Calculated properties

Crystal & System & Method & Unit cell dimension a [Å] & c-axis length [Å] & Average of the 4 shortest interatomic distances from the doping site [Å] & Relative variation of the volume per atom [%] \\
\hline
chalcopyrite AgAlTe2 & In_Al defect, 1-in-10 replacement & r2SCAN & 6.388 & 12.17 & 2.803 & 1.031 \\